DFT-HSE06 gives a near-interface N dangling bond back-bonded to two Si for Si3N4 on Si(001) (0.7 Å on the silicon side of interface no. 1) (remark: one site in one model; shallow levels aren't counted) a thermodynamically stable charge state with the Fermi level at the Si valence band maximum of 1 e and a stable charge state with the Fermi level at the conduction band minimum of Si of -1 e.